Simulation summary

r2SCAN gives a Ga atom (bonded to 5 O; 3.06 Å from the defect) at an O vacancy holding one H (charge -1; as H on metal; the missing O was bonded to 3 Ga; nearest metals Ga at 1.7 Å, Ga at 1.7 Å, Ga at 2.0 Å, Ga at 3.3 Å and Ga at 3.3 Å) in Ga₂O₃ in the amorphous phase (remark: such values missed their lab check; a learned potential made the glass; metals trap two of the electrons) a ⁷¹Ga quadrupolar coupling constant C_Q of -15.1 MHz and an EFG asymmetry parameter η of 0.69.
r2SCAN predicts that a Ga atom (bonded to 4 O; 3.53 Å from the defect) at interstitial H (charge +1; as a hydroxyl; nearest metals Ga at 2.5 Å, Ga at 2.6 Å, Ga at 3.1 Å, Ga at 3.4 Å and Ga at 3.5 Å) in a-Ga-Zn-O (cation ratio Ga:Zn = 5:1) (remark: such values missed their lab check; a learned potential made the glass) has a ⁷¹Ga quadrupolar coupling constant C_Q of -17.3 MHz and an EFG asymmetry parameter η of 0.61.
r2SCAN predicts that a Ga atom (bonded to 4 O; 2.94 Å from the defect) at an O vacancy holding one H (charge +1; as H on metal; the missing O was bonded to 3 Ga; nearest metals Ga at 1.8 Å, Ga at 1.9 Å, Ga at 2.9 Å, Ga at 3.5 Å and Zn at 3.5 Å) in a-Ga-Zn-O (cation ratio Ga:Zn = 2:1) (remark: such values missed their lab check; a learned potential made the glass) has a ⁷¹Ga quadrupolar coupling constant C_Q of 26.3 MHz and an EFG asymmetry parameter η of 0.51.
r2SCAN gives a Ga atom (bonded to 4 O; 2.65 Å from the defect) at interstitial H (charge -1; as a hydroxyl; nearest metals Ga at 2.3 Å, Ga at 2.7 Å, Ga at 2.7 Å, Ga at 2.7 Å and In at 2.8 Å) in a-In-Ga-O (cation ratio In:Ga = 1:5) (remark: such values missed their lab check; a learned potential made the glass; metals trap two of the electrons, and in HSE06 such forms are almost never as stable as charge +1; includes a lasting rearrangement of the glass; the sign means little, as η is near 1) a ⁷¹Ga quadrupolar coupling constant C_Q of -10.1 MHz and an EFG asymmetry parameter η of 1.